Simulation summary

pristine Ru(0001), reaction Hf(NMe2)4 → C8H23HfN4* + H* (by C-H scission; Hf(NMe2)4 = tetrakis(dimethylamido)hafnium) at a full inhibitor layer of N,N-dimethylaniline (bound by PhNMe2 → C8H10N* + ½ H2; 1.9 per nm²), less one molecule per cell,, 1.57 nm² cell
functional: r2SCAN+rVV10
remark: not checked against measurements
energy of the transition state with respect to the separated reactants: -2.11 eV
activation barrier from the adsorbed state: 0.38 eV
inhibitor-induced shift in transition-state energy (inhibited minus uninhibited surface, each at its best site): 1.46 eV
reaction energy before product desorption, relative to the separated reactants: -2.79 eV

amorphous Al$_2$O$_3$ surface with an OH density of 7.2 nm⁻², reaction O-H* + WCl5 → O-WCl4* + HCl, 1.11 nm² cell
functional: r2SCAN+rVV10
remark: this method missed its lab check on barriers; a lower path may exist; one patch of a glass that a learned potential made; the slab has a lower form
energy of the transition state with respect to the separated reactants: -1.41 eV

bare Mo(110), reaction [C6H17N2Si]* + HfCl4 → Cl* + [C6H17N2Si]HfCl3* at a full inhibitor layer of bis(dimethylamino)dimethylsilane (bound by SiMe2(NMe2)2 → SiC6H17N2* + ½ H2; 2.0 per nm²), 1.54 nm² cell
functional: r2SCAN+rVV10
remark: not checked against measurements; an unconfirmed saddle
energy of the transition state with respect to the separated reactants: 0.22 eV
activation barrier from the adsorbed state: 0.73 eV

pristine W(110), reaction [CHO2]* + HfCp(NMe2)3 → NMe2* + [CHO2]Hf(C5H5)(NMe2)2* (HfCp(NMe2)3 = (cyclopentadienyl)tris(dimethylamido)hafnium) at a full inhibitor layer of HCOOH (bound by HCOOH → CHO2* + ½ H2; 7.4 per nm²), less one molecule per cell,, 1.48 nm² cell
functional: rev-vdW-DF2//r2SCAN+rVV10
remark: not checked against measurements; an unconfirmed saddle
energy of the transition state with respect to the separated reactants: 1.93 eV
activation barrier from the adsorbed state: 2.79 eV